Simulation summary

Formula, System, Method, Remark, Energy per atom relative to the bulk metal [eV], Binding energy per atom against free atoms (positive if bound) [eV]
"cluster of 3 tungsten atoms on the (100) face of silicon (2×1 reconstruction), with one OH and one H coadsorbed on every dimer and all OH lined up on one side of the row", "lowest-energy configuration found, surface reaction allowed", rev-vdW-DF2, "the same calculation in r2SCAN+rVV10 missed its lab check; it reacts with the surface, and a lower structure may well be missing", 2.69, 6.04